DFT results

* CaHfAs₂ [No. 166]: PBEsol DOS within ~0.2 eV of EF 0.160 states/eV per atom, Fermi velocity averaged over the Fermi surface 6.402 10⁵ m/s
* ordered Mg₀.₂Zn₀.₈S [No. 160], +1.5% biaxial strain in the (0001) plane, other dimensions held: PBE+D3(BJ) calculated direct gap Eg,dir 2.005 eV